Pb3SnO4 (Pm), -1% biaxial strain in the (001) plane by DFT-LDA → volume 17.3 Å³/atom